First-principles data

r2SCAN predicts that helium interstitial at the Lomer edge dislocation in Si (space group Fd-3m, No. 227) (Burgers vector 1/2⟨110⟩, line along ⟨110⟩, glide plane (001), core structure: 5/7 ring, one defect per 15.4 Å of line) (remark: the crystal between the cell's cores is strongly sheared) has a nearest-neighbor distance of He at the dislocation core, charge state 0 of 2.77 Å, a q_Löwdin(He) at the dislocation core, defect charge q = 0 of 0.03 e, a distance of the lowest-energy site from the dislocation core centre, charge state 0 of 0.3 Å and an excess Voronoi volume, in the undecorated dislocation core, of the lowest-energy site for defect charge 0 of 5.0 %.